First-principles data

compound & space group & theory & Néel temperature [K] & magnetic transition temperature (MFA) [K] \\
\hline
RuVAs & Pnma, No. 62 & r²SCAN & 351 & 593 \\